{"compound": "MoP (molybdenum phosphide)", "space_group": "#187", "system": "Sc solute, rich limits set by the pure elements or spontaneous vacancies, ignoring other compounds", "method": "RPBE on r2SCAN geometries", "remark": "the same calculation in r2SCAN missed its lab check; this route is in doubt", "equilibrium activation energy for diffusion by the Mo vacancy mechanism, relative to its most stable site (Mo-rich limit) [eV]": 5.78, "activation energy for Mo-vacancy-mediated diffusion at equilibrium under P-rich conditions, referenced to the most stable site [eV]": 4.52}